{"formula": "(2×2)-O/Ru(0001) with 1/4 ML of O at hcp sites", "case": "reaction [C4H9S]* + MoO2Cl2 → Cl* + [C4H9S]MoO2Cl at a full inhibitor layer of butanethiol (bound by BuSH → C4H9S* + ½ H2; 5.7 per nm²), 1.76 nm² cell, gas at 10 Pa", "xc": "transition-state theory on rev-vdW-DF2//r2SCAN+rVV10", "remark": "not checked against measurements; from a constrained structure, not a true saddle; the top may be a constrained point on the way into the layer; with estimated vibrations", "activation energy of the reaction from the adsorbed state, from the local Arrhenius slope at 400 °C [eV]": 2.60, "log10[k(400 °C)/s⁻¹] for the adsorbed precursor state reacting": -6.6, "log10(k_rev/s⁻¹) at 400 °C": 6.1, "log10 of the reactive uptake coefficient at 400 °C": -20.4}
{"formula": "bare (100) face of TiN", "case": "trimethylindium adsorbed on a full inhibitor layer of butanethiol (bound by BuSH → C4H9S* + ½ H2; 5.6 per nm²), less one molecule per cell,, 1.78 nm² cell", "xc": "transition-state theory on r2SCAN+rVV10", "remark": "not checked against measurements; its electronic state is in doubt; the reference layer relaxed to a lower form; with estimated vibrations", "log10(k_des/s⁻¹) for molecular desorption at 150 °C": 12.3}
{"formula": "methylated amorphous SiO2 (a model of SiOCH), with 2.8 Si-CH3 and 1.4 OH per nm²", "case": "reaction [C2H3O2]* + Ru(PhEt)(Et-chd) → [C2H3O2]Ru(PhEt)* + Et-chd (Ru(PhEt)(Et-chd) = (1-ethyl-1,4-cyclohexadiene)(ethylbenzene)ruthenium) at a full inhibitor layer of acetic acid (bound by AcOH + OH* → C2H3O2* + H2O; 0.7 per nm²), 1.45 nm² cell, gas at 10 Pa", "xc": "transition-state theory on optB88-vdW//r2SCAN+rVV10", "remark": "not checked against measurements; crowded by its periodic images; no saddle was found; one patch of a glass that a learned potential made; the products lie above the transition state; the slab may have a lower form; with estimated vibrations", "log10 of the site-normalized net reaction rate in s⁻¹ at 150 °C, with competing channels neglected": -26.2, "log10 of the site-normalized net reaction rate in s⁻¹ at 250 °C, with competing channels neglected": -20.4, "log10 of the site-normalized net reaction rate in s⁻¹ at 350 °C, with competing channels neglected": -16.4}
{"formula": "bare Cu(111)", "case": "(cyclopentadienyl)tris(dimethylamido)hafnium adsorbed on a full inhibitor layer of octylphosphonic acid (bound by OctPO3H2 → PC8H18O3* + ½ H2; 5.4 per nm²), less one molecule per cell,, 1.48 nm² cell, gas at 10 Pa", "xc": "transition-state theory on r2SCAN+rVV10", "remark": "not checked against measurements; the reference layer relaxed to a lower form; with estimated vibrations", "log10 of the equilibrium fractional coverage by the intact molecule at 250 °C, ignoring reactions": -10.3}
{"formula": "amorphous Al2O3 film surface with an areal OH density of 7.2/nm²", "case": "reaction O-H* + MoO2Cl2 → O-MoO2Cl* + HCl at a full inhibitor layer of acetylacetone (enol) (bound by Hacac + OH* → C5H7O2* + H2O; 3.6 per nm²), less one molecule per cell,, 1.11 nm² cell, gas at 10 Pa", "xc": "transition-state theory on r2SCAN+rVV10", "remark": "not checked against measurements; from a constrained structure, not a true saddle; one patch of a glass that a learned potential made; the slab has a lower form; the top may be a constrained point on the way into the layer; with estimated vibrations", "activation energy of the reaction from the adsorbed state, from the local Arrhenius slope at 400 °C [eV]": 0.17, "log10 of the frequency factor for reaction of the adsorbed molecule in s⁻¹ at 400 °C": 11.3}
{"formula": "amorphous HfO2 film surface with an areal OH density of 6.7/nm²", "case": "reaction O-[C3H9Si]* + LaCp3 → O-La(C5H5)2* + [C3H9Si]C5H5 (LaCp3 = tris(cyclopentadienyl)lanthanum) at a full inhibitor layer of (dimethylamino)trimethylsilane (bound by SiMe3(NMe2) + H* → SiC3H9* + C2H7N; 2.5 per nm²), 1.19 nm² cell", "xc": "ωB97M-V//r2SCAN+rVV10", "remark": "not checked against measurements; one patch of a glass that a learned potential made", "ΔE‡ relative to the separated reactants [eV]": 1.87, "energy barrier with respect to the adsorbed state [eV]": 3.17, "ΔE, separated reactants → adsorbed products [eV]": 0.43, "reaction energy including product desorption, relative to the separated reactants [eV]": 0.51}
{"formula": "bare W(110) surface", "case": "reaction HfCp2Cl2 → Hf(C5H5)2Cl* + Cl* (HfCp2Cl2 = dichlorobis(cyclopentadienyl)hafnium) at a full inhibitor layer of butanethiol (bound by BuSH → C4H9S* + ½ H2; 6.1 per nm²), less one molecule per cell,, 1.48 nm² cell", "xc": "r2SCAN+rVV10", "remark": "not checked against measurements; a product has no bond to the surface, and might desorb; the reference layer relaxed to a lower form", "ΔE, separated reactants → adsorbed products [eV]": 0.54}
{"formula": "Si(100)-2×1 fully covered by H–Si–Si–OH dimers with the same orientation along the row", "case": "reaction O-H* + RuCp2 → O-Ru(C5H5)* + CpH (RuCp2 = bis(cyclopentadienyl)ruthenium), 1.18 nm² cell, gas at 10 Pa", "xc": "transition-state theory on r2SCAN+rVV10", "remark": "this method missed its lab check on sticking probabilities; with estimated vibrations", "activation energy of the reaction from the adsorbed state, from the local Arrhenius slope at 250 °C [eV]": 2.07, "log10 of the frequency factor for reaction of the adsorbed molecule in s⁻¹ at 250 °C": 12.4, "log10[k(250 °C)/s⁻¹] for the adsorbed precursor state reacting": -7.6, "log10(k_rev/s⁻¹) at 250 °C": 4.6, "log10 of the reactive uptake coefficient at 250 °C": -17.2}
{"formula": "(2×1) oxygen-covered Mo(110) surface (½ ML in threefold sites)", "case": "reaction Ru(EtCp)2 → Ru(EtCp)* + EtCp* (Ru(EtCp)2 = bis(ethylcyclopentadienyl)ruthenium), 1.12 nm² cell", "xc": "r2SCAN+rVV10", "remark": "crowded by its periodic images", "Bader charge of the reacting Mo atom at the transition state [e]": 0.62, "Bader charge of the reacting O atom at the transition state [e]": -1.15, "Bader charge of the reacting Ru atom at the transition state [e]": 0.71}
{"formula": "β-Si3N4(0001) with 6.0 OH and 6.0 NH per nm²", "case": "reaction O-H* + MoCl5 → O-MoCl4* + HCl at a full inhibitor layer of bis(dimethylamino)dimethylsilane (bound by SiMe2(NMe2)2 + H* → SiC4H12N* + C2H7N; 2.0 per nm²), 1.50 nm² cell", "xc": "HSE06-D3(BJ)//r2SCAN+rVV10", "remark": "not checked against measurements; the slab has a lower form", "ΔE‡ relative to the separated reactants [eV]": 1.59, "energy barrier with respect to the adsorbed state [eV]": 2.18, "increase in TS energy caused by the inhibitor, relative to the uninhibited surface, each at its best site [eV]": 1.57, "reaction energy including product desorption, relative to the separated reactants [eV]": 0.95}
{"formula": "wurtzite CoO(0001) with 5.7 bridging OH per nm² (a model of cobalt's native oxide)", "case": "HfCl4 adsorbed on a full inhibitor layer of 3-hexyne (bound by hexyne + H* → C6H11*; 2.8 per nm²), 1.40 nm² cell", "xc": "transition-state theory on HSE06-D3(BJ)//r2SCAN+rVV10", "remark": "not checked against measurements; with estimated vibrations", "log10(k_des/s⁻¹) for molecular desorption at 150 °C": 12.6}
{"formula": "amorphous MoO3 slab with a surface OH density of 4.1 per nm², modeling the native oxide on molybdenum", "case": "reaction O-H* + Ru(EtCp)(NC4H4) → O-Ru(NC4H4)* + EtCpH (Ru(EtCp)(NC4H4) = (ethylcyclopentadienyl)(pyrrolyl)ruthenium), 1.46 nm² cell, gas at 10 Pa", "xc": "transition-state theory on r2SCAN+rVV10", "remark": "this method missed its lab check on sticking probabilities; one patch of a glass that a learned potential made", "log10[k(250 °C)/s⁻¹] for the adsorbed precursor state reacting": -1.7}